Computed values

HSE06 on r²SCAN geometries predicts that the 96 O atoms in a-InGaZnO$_4$ (low density, 4.75 g/cc) (defect-free, quenched sample 7) (remark: such values missed their lab check; a learned potential made the glass) has a mean size of the quadrupole coupling C_Q of ¹⁷O (over all) of 4.37 MHz, a mean size of the quadrupole coupling C_Q of ¹⁷O (over the 66 bonded to 3 metals) of 4.98 MHz and a mean size of the quadrupole coupling C_Q of ¹⁷O (over the 30 bonded to 4 metals) of 3.04 MHz.